RuLaGeF (space group P4/nmm) was studied in r2SCAN, where its volume equals 18.2 Å³/atom.
Within r2SCAN+rVV10, the Zr3Te(110)/Rb2O(110) interface is found to have a shortest distance across of 1.93 Å and an interface dipole of 2.61 eV.
a film of Y2SiO5(20-1) on InVO4(010) was studied in r2SCAN+rVV10 with HSE06 band edges, where its valence offset (film less substrate) equals 0.819 eV and its conduction offset (film less substrate) equals 2.73 eV.
V3Si on ZnS(110) was studied in r2SCAN with HSE06 band edges (remark: this method failed a lab check: a barrier's change between two contacts on one III–V crystal; this method failed a lab check: a barrier's change between two nitrides or other such compounds on Si or Ge), where its electron barrier equals 1.98 eV and its hole barrier equals 1.37 eV.
P42/mnm MgF2(100) on I-42d CuBS2(103) was studied in r2SCAN+rVV10 with HSE06 band edges, where its valence offset (film less substrate) equals -5.09 eV and its conduction offset (film less substrate) equals 1.80 eV.
the VTc(100)/RbHgF3(100) interface was studied in r2SCAN+rVV10, where its shortest distance across equals 1.81 Å and its interface dipole equals -0.351 eV.
Within r2SCAN, ZrC on CdSe(10-10) is found to have an interface energy of 0.777 J/m².
the RhSi(100)/BaNiO3(11-20) interface was studied in r2SCAN+rVV10, where its shortest distance across equals 1.67 Å and its interface dipole equals 0.276 eV.
the TiW(110) [bcc (110)]/Li3N(10-10) interface was studied in r2SCAN+rVV10 (remark: this method failed a lab check: work of separation), where its work of separation equals 1.67 J/m².
Mg2TiIr2 (space group P-3m1) was studied in r2SCAN, where its magnetic moment equals 0.00 μB/atom.
TaPt2Be (space group P4/mmm) was studied in r2SCAN, where its formation energy equals -0.76 eV/atom.
the β-MoTe2(001)/SnSe(100) (Pnma) interface was studied in r2SCAN+rVV10, where its shortest distance across equals 3.47 Å and its interface dipole equals 0.154 eV.
Within r2SCAN, the (041) surface of HoNi4Al (space group Cmmm) (no spin) is found to have a work function of 4.02 eV.
Within r2SCAN+rVV10, the RuAl(100)/AlGaN2(010) [wurtzite (10-10)] interface (remark: this method failed a lab check: work of separation) is found to have a work of separation of 3.02 J/m².
the In0.1875Ga0.8125As0.25Sb0.75–Al0.75Ga0.25As0.0625Sb0.9375 heterointerface on a (001) GaSb substrate was studied in HSE06 + spin-orbit coupling, where its electron barrier from the first layer into the second equals 0.808 eV, its hole barrier from the first layer into the second equals 0.290 eV, its calculated first layer's gap equals 0.313 eV and its calculated second layer's gap equals 1.41 eV.
Within r2SCAN, Mg8TeS7 (space group F-43m) is found to have a volume of 23.9 Å³/atom.